Calculated properties

rubidium iron tetrafluoride (space group #57); r2SCAN+U and HSE06; high-frequency dielectric constant 2.31; ε_ionic 6.09; real part of the refractive index 1.52; double refraction 0.008; sub-gap reflectivity R 0.043; electronic part of the polarisability (α_el) 6.66 Å³ per formula unit
barium superoxide (space group #14); r2SCAN; energy above the convex hull 57 meV per atom; E_coh 3.89 eV/atom; calculated density 3.94 g/cc
β-NaFeO2-type lithium indium sulfide; r2SCAN; energy above the convex hull 0.0 meV per atom; E_coh 3.61 eV/atom; calculated density 3.37 g/cc; vs measured: density = 3.54 g/cm³ (orthorhombic)
potassium hexafluoroniobate(V) (space group #132), holes; r2SCAN with spin–orbit coupling (remark: The holes are so heavy that they may hop rather than move in bands, which the calculation assumes); thermopower S with 1e+18 carriers/cm³ at 600 K 876 μV K⁻¹; thermopower S with 1e+19 carriers/cm³ at 600 K 677 μV K⁻¹; thermopower S with 1e+20 carriers/cm³ at 600 K 479 μV K⁻¹; thermopower S with 1e+21 carriers/cm³ at 600 K 283 μV K⁻¹
Zn2SnF6 (space group #162), electrons; HSE06 with spin–orbit coupling; thermopower S with 1e+18 carriers/cm³ at 900 K -566 μV K⁻¹; thermopower S with 1e+19 carriers/cm³ at 900 K -370 μV K⁻¹; thermopower S with 1e+20 carriers/cm³ at 900 K -186 μV K⁻¹; thermopower S with 1e+21 carriers/cm³ at 900 K -88 μV K⁻¹
Ta2MoRh (space group #225); r2SCAN; superconducting gap parameter Δ 0.84 meV; relative variation of the superconducting energy gap Δ 63 %; London penetration depth λ_L 49 nm; coherence length 66 nm; renormalized Sommerfeld coefficient γ_0(1 + λ_ep) 13 mJ/(K² mol of formula units); total density of states at E_F (spin up + spin down) 0.82 per eV per atom
Ti4GeSi3 (space group #11); r2SCAN; average linear TEC at T = 100 K 3.6 ×10⁻⁶ K⁻¹; average linear TEC at T = 200 K 7.2 ×10⁻⁶ K⁻¹; average linear TEC at T = 300 K 8.6 ×10⁻⁶ K⁻¹; average linear TEC at T = 400 K 9.2 ×10⁻⁶ K⁻¹; average linear TEC at T = 500 K 9.5 ×10⁻⁶ K⁻¹; average linear TEC at T = 700 K 9.8 ×10⁻⁶ K⁻¹
RbAu(SeO4)2 (space group #12); r2SCAN with spin–orbit coupling (remark: The holes are so heavy that they may hop rather than move in bands, which the calculation assumes); relaxation-time-normalized electrical conductivity of the undoped crystal at 900 K 0.00013 ×10¹⁸ per Ω m s